Calculated properties

Compound  Case  Functional  Remark  Pairing energy (Lu_Hf⁻¹ + N_O⁺³ → (Lu_Hf–N_O)⁺², isolated defects minus complex) [eV]
monoclinic hafnium dioxide  pair made of lutetium replacing hafnium and nitrogen replacing oxygen (Lu_Hf–N_O)  HSE06  the host may rearrange around Lu_Hf–N_O(+2); the host may rearrange around N_O(+3)  1.03